Simulation summary

Crystal & Space group & System & Functional & Mean distance to the nearest neighbour [Å] & Height between the outermost atoms [Å] & Mean spacing of the layers [Å] \\
\hline
BiSbSeTe2 & R3m & atomically thin sheet, 2 ML & PBE+D3(BJ) & 3.008 & 17.05 & 9.894 \\